Simulation summary

When MoCrRh4 [Amm2] is calculated with r²SCAN + spin-orbit coupling, the magnetic anisotropy constant K is 0.34 MJ/m³ and the magneto-crystalline anisotropy energy E_MCA is 0.17 meV per magnetic atom.
When Ti2ICl3 [Pmn21, no. 31] is calculated with r²SCAN+U+rVV10, the hole DOS effective mass is 14 m_0, the effective density of states in the valence band at 300 K is 1.3e+21 cm⁻³ and the energy offset ΔE to the next same-spin valence band is 0.00 eV.